DFT results

ZnGeC [P-1] | r2SCAN meta-GGA | average volume per atom: 16.4 Å³ per atom
CuAuSe2 [C2/m] | r²SCAN+rVV10 | formation energy per atom: -0.10 eV/atom
Ba3SrCu2Se4 [P21] | r2SCAN meta-GGA | D_calc: 5.13 g/cm3 | E_compound − E_competing phases: 93 meV atom⁻¹ | cohesive energy: 4.40 eV/atom | N(E_F): 0.06 per eV per atom
Li3CoH6 [No. 12] | HSE06 hybrid DFT | calculated band gap E_g: 4.51 eV
Ni2MoO5 [No. 40] | r²SCAN+U | formation energy per atom: -1.48 eV/atom
(10-11) Hf3GeC2 surface [No. 166] | r2SCAN meta-GGA | E_surf: 2.23 J/m2
GaAlBN3 [Cc] | r2SCAN meta-GGA | net magnetization: 0.00 μB per atom
TiC10 [No. 65] | r2SCAN meta-GGA | largest atomic magnetic moment: 1.00 Bohr magnetons | saturation magnetic polarisation J_s: 0.00 T | absolute spin polarisation at the Fermi level: 0.00 % | energy of the lowest non-ferromagnetic order relative to the ferromagnetic state: -48 meV per magnetic atom
SrWBS5 [No. 14] | r2SCAN meta-GGA | average volume per atom: 24.4 Å³ per atom
Pd5Si2F2 [No. 4] | r2SCAN meta-GGA | formation energy per atom: -1.00 eV/atom
Y4Co18NiOs [Imm2] | r2SCAN meta-GGA | formation energy per atom: -0.07 eV/atom
AlSnAsO4 [Pmc21] | r²SCAN+rVV10 | formation energy per atom: -2.11 eV/atom
SiTeSe [No. 24] | r²SCAN+rVV10 | formation energy per atom: -0.28 eV/atom
Bi2NiTcO6 [No. 146] | r²SCAN+rVV10 | K_0: 132 GPa
K2VMnH6 [Fm-3m], double counting: fixed, kelvin: 600 | PBEsol+DMFT at 600 K with a fixed double counting | magnetic-ion contribution to the states at the poorer edge of the DMFT gap (0 if there is no gap or a wide band sets it): 8 %
MnIrB [No. 38] | r2SCAN meta-GGA | modulus of rigidity: 97 GPa | Young modulus: 253 GPa